First-principles data

Formula  Symmetry  Case  Functional  Electron affinity χ calculated with DD-RSH-CAM [eV]  IP (DD-RSH-CAM, most stable surface) [eV]
LiCl  P63mc  (10-10) surface  DD-RSH-CAM, as a correction to r²SCAN+rVV10  0.15  10.10
BaF4Sn (001) surface  #129  -  DD-RSH-CAM, as a correction to r²SCAN+rVV10  1.35  7.33
orthorhombic MgSiN2  Pna21  (100) surface  DD-RSH-CAM, as a correction to r²SCAN+rVV10  0.31  6.80
Cd2MgS3 (100) surface  #36  -  DD-RSH-CAM, as a correction to r²SCAN  3.85  7.53